DFT results

When Ga2S3 in I4_1md, No. 109 (+2% uniaxial deformation along [001]) is calculated with PBE0, the theoretical band gap Eg is 4.28 eV. In the lab, unstrained Ga2S3 (α, monoclinic, Cc) shows an optical gap of 3.44 eV. We ran DFT (PBEsol) on L21 MnPd2Sb and found that its theoretical band gap Eg is 0.00 eV. We ran HISS on Pd2Cd in C2/m, No. 12 (same cell size and shape as Pd2In) and found that its theoretical band gap Eg is 0.00 eV. When MnFeCo3Ni3 in P4mm (+3.6% biaxial strain in the (001) plane) is calculated with WC, the theoretical band gap Eg is 0.00 eV. When Cd3BeS2Te2 in Pm, No. 6 (+1.5% isotropic strain within the (001) plane) is calculated with GLLB-SC, the theoretical band gap Eg is 1.12 eV. When alpha-CO in P2_13, No. 198 is calculated with HSE06+D3, the theoretical band gap Eg is 8.05 eV. When Fe4CoMn3 in P4/mmm, No. 123 is calculated with HSE06 hybrid DFT, the theoretical band gap Eg is 0.00 eV. When Mg3In2O6 in R3m, No. 160 is calculated with GW (G0W0 from HSE06), the theoretical band gap Eg is 3.52 eV. We ran LDA+SOC on NiMoSb2 in P63/mmc and found that its theoretical band gap Eg is 0.00 eV. We ran MS-PBEl on ordered Mg0.25Cd0.75Se in C2/m, No. 12 (remark: doubtful: the gap is so narrow that the bands may be crossed or inverted) and found that its theoretical band gap Eg is 0.07 eV. We ran r2SCAN meta-GGA on MgGa2SSe3 in P1, No. 1 (+1% uniaxial deformation along [001]) and found that its theoretical band gap Eg is 2.59 eV. When Ru4NiCu5 in P3m1, No. 156 is calculated with HSE06 hybrid DFT, the theoretical band gap Eg is 0.00 eV. When double perovskite LiLa2TaO6 is calculated with revPBE0 (remark: doubtful: the step to a band edge, which was taken from another method's bands, may not hold here), the theoretical band gap Eg is 6.50 eV. When GeH3Cl in Cmc2_1, No. 36 (at 4 GPa) is calculated with r²SCAN+D3(BJ), the theoretical band gap Eg is 5.03 eV. When BaAsP2 in P-1 is calculated with HSE06 hybrid DFT, the theoretical band gap Eg is 1.12 eV. When Cu2HgGeSe2Te2 in C2, No. 5 is calculated with HSE06 hybrid DFT, the theoretical band gap Eg is 0.32 eV.